Simulation summary

PBEsol run on cubic PbCsBr3, uniaxial strain ε = -1.5% along [001] finished: theoretical smallest direct gap = 1.328 eV
LDA run on Al2CoGe2 [C2/m], at the lattice parameters of CoAl2Si2 finished: density of states within about 0.2 eV of the Fermi level = 0.266 states/eV per atom
AM05 run on Mo4Ta3Nb2 [P-3m1] finished: density of states within about 0.2 eV of the Fermi level = 0.747 states/eV per atom
MS2 run on AlTaNi2 [P4/mmm] (remark: doubtful: it includes the strain energy of another functional's geometry) finished: formation energy = -0.41 eV/atom
r2SCAN run on MnRuLaSi2 [I-4m2] (remark: without LO-TO splitting) finished: highest zone-center phonon = 360 cm-1
SCAN+rVV10 run on ZnPd [Pmmn] finished: density of states within about 0.2 eV of the Fermi level = 0.301 states/eV per atom, mean Fermi velocity = 8.829 10⁵ m/s
r2SCAN run on IrTi2 [I4/mcm] finished: density of states within about 0.2 eV of the Fermi level = 1.076 states/eV per atom
PBEsol run on ZnSbAs [P2_13], under an applied pressure of 1 GPa finished: theoretical band gap = 0.00 eV
PET-OMAD-S (machine-learned potential) run on Hf3TiRh4Si4 [Cc] finished: transverse speed of sound in a polycrystal = 2.910 km/s, elastic Debye temperature = 391.3 K
PBEsol run on Au8SF6 [R-3] finished: volume = 15.8 Å³/atom
PET-MAD-S 1.6 (machine-learned potential) run on CdSn4Te5 [I4/mmm] finished: formation energy = -0.31 eV/atom
SCAN run on Si2GeO6 [C222] finished: electron effective mass = 0.53 m_e